At the LC-ωPBE-D3(BJ)/SMD//B3LYP-D4 with no outer waters and a literature proton hydration energy level, the aqueous half-reaction [RuF3(OH)(H2O)2] + e⁻ ⇌ [RuF3(OH)(H2O)2]⁻ (remark: the same calculation in ωB97M-V/SMD missed its lab check; the method's mean absolute error on like measurements is 0.44 V) shows a standard electrode potential relative to the standard hydrogen electrode (SHE) of 0.36 V.
At the CCSD(T)//ωB97X-D3(BJ) level, the gas-phase dissociative ionization e⁻ + GeMe2Br2 → GeMe2Br⁺ + Br + 2 e⁻ (remark: not checked against measurements) shows a thermodynamic threshold (T = 0 K) of 10.52 eV.
At the DD-PBE0 on HSE06 geometries level, C on O's site next to a vacancy of O in monoclinic ZrO2 (space group P21/c) (charge -1, spin 1/2, on the O site with 4 Zr at a mean 2.21 Å and the O site with 3 Zr at a mean 2.09 Å, about C1 symmetry, nucleus: Zr with 6 O at 2.10 to 2.30 Å and 1 C at 2.19 Å, 6.19 Å from the atom with the most spin) (remark: not checked against measurements) shows a C_Q(⁹¹Zr) of -30.3 MHz.
At the r2SCAN meta-GGA level, one F atom replacing one O atom in amorphous In-Zn oxide (In:Zn atomic ratio 1:3) (at an O site originally bonded to Zn at 1.99 Å, Zn at 2.02 Å, In at 2.13 Å, In at 2.30 Å) (remark: a learned potential made the glass; not checked against measurements; one site in one model) shows an O vacancy filling energy relative to ½F2 (q = 0 empty, q = +1 filled, E_F at the CBM, negative if exothermic) of -4.49 eV and an O vacancy filling energy relative to ½F2 (q = +2 empty, q = +1 filled, E_F at the CBM, negative if exothermic) of -3.82 eV.
According to r2SCAN meta-GGA, interstitial P (P_i) in GaInZnO4 (space group R3m) (remark: a lower state may be missing) has an unpaired electron count at charge +5 of 0.0, an unpaired electron count at charge +4 of 1 and an unpaired electron count at charge +3 of 0.0.
At the r2SCAN meta-GGA level, an O atom (bonded to 2 In, 1 Ga and 1 Zn; 3.88 Å from the defect) at interstitial H (charge +1; as a hydroxyl; nearest metals Zn at 2.4 Å, In at 2.5 Å, Ga at 2.5 Å, Ga at 2.5 Å and Zn at 2.6 Å) in amorphous InGaZnO_x (In/Ga/Zn molar ratio 2/1/2) (remark: not checked against measurements; a learned potential made the glass; without the cell's charged background, about 0.2 eV higher per unit of positive charge; with the core hole its sign may differ) shows an initial-state contribution to the O 1s binding energy shift from the average over O atoms in the defect-free film of -0.61 eV and an initial-state O 1s core-level shift (CLS) from the same atom's binding energy in the pristine structure of 0.07 eV.
At the PBE0-D3(BJ) on r2SCAN+rVV10 geometries level, the reaction Si-H + H2O → Si-OH + H2 of one molecule with one Si-H bond in hydrogenated amorphous silicon nitride (a-SiN:H, 20 at.% H, Si44N62H26 supercell) (at one 1.48 Å bond picked as typical, with the attacked Si bonded to H at 1.48, N at 1.73, N at 1.74 and N at 1.81 Å, and the leaving H to 1 Si) (remark: the glass is a bond-switching model) shows a calculated Γ-point band gap of the cell before the molecule is introduced of 6.19 eV, a calculated reactant-state energy gap of the cell at the Gamma point (molecule alongside) of 6.18 eV, a calculated Γ-point band gap of the cell at the transition state of 6.01 eV and a calculated band gap E_g of the simulation cell (Γ point, product) of 6.18 eV.
At the r2SCAN meta-GGA level, a freestanding 1.11 nm (111) film of Ir (space group Fm-3m) (5 atomic layers, 300 K, current along [10-1]) (remark: not checked against measurements; its moments are unsure) shows a ballistic conductance per width G/W at -0.2 eV relative to the Fermi level of 26.7 G₀/nm, a ballistic conductance per width G/W at -0.1 eV relative to the Fermi level of 26.9 G₀/nm, a ballistic conductance per width G/W at +0.1 eV relative to the Fermi level of 26.1 G₀/nm and a ballistic conductance per width G/W at +0.2 eV relative to the Fermi level of 24.5 G₀/nm.
According to HSE06 ΔSCF on r2SCAN geometries, a Zn atom (neighbours O at 1.82 and 1.92 Å; H at 1.58 Å; nearest metal Zn at 2.78 Å; 1.58 Å from the defect) at interstitial H (charge -1; as H on metal; nearest metals Zn at 1.6 Å, Zn at 1.7 Å, Zn at 2.4 Å, Zn at 2.8 Å and Ga at 3.5 Å) in amorphous oxide of Ga and Zn in the atomic ratio 2:1 (remark: not checked against measurements; a learned potential made the glass; usually not the lowest form at this charge; includes a lasting rearrangement of the glass; without the cell's charged background, about 0.2 eV higher per unit of positive charge) has a Zn 2p core-level binding energy shift relative to the Zn average in the defect-free film of 0.23 eV.
At the r2SCAN meta-GGA level, Pca2₁ Hf0.5Zr0.5O2 with 3.12% Sr on cation sites, compensated by vacancies on 1.56% of O sites ((001) film at +1% biaxial strain, one quasi-random Zr16Hf15SrO63 cell, single domain, axis 1 the long one and 3 along the polarization as counted from fluorite) (remark: not checked against measurements) shows an elastic stiffness constant C11 of 293 GPa, an elastic stiffness constant C22 of 366 GPa, an elastic stiffness constant C33 of 360 GPa, an elastic stiffness constant C23 of 114 GPa, an elastic stiffness constant C13 of 85 GPa and an elastic stiffness constant C12 of 102 GPa.
At the HSE06 hybrid DFT level, an O vacancy with 2 N in place of 2 O beside it near the interface of amorphous HfO2 on amorphous In3GaZn2O8 (0.5 Å into the amorphous In3GaZn2O8 from interface 1) (remark: one site in one model; shallow levels aren't counted; the defect moves or rebonds away from this site; a nearby site is lower; a lower state of another sort isn't counted) shows a lowest-formation-energy charge state with the Fermi level at the valence band edge of amorphous In3GaZn2O8 of 4 e and a defect charge state with the Fermi level at the conduction band edge of amorphous In3GaZn2O8 of 0.00 e.
According to ωB97M-V//ωB97X-D3(BJ), the reaction SnCl2(C2H4)(g) → SnCl(C2H4)(g) + Cl(g) (remark: not checked against measurements) has a bond dissociation energy at 0 K of 3.79 eV.